Simulation summary

Calculations on In4Ga3ScN8 [Pm] with DFT (LDA) yield an effective mass of electrons of 0.09 m_0.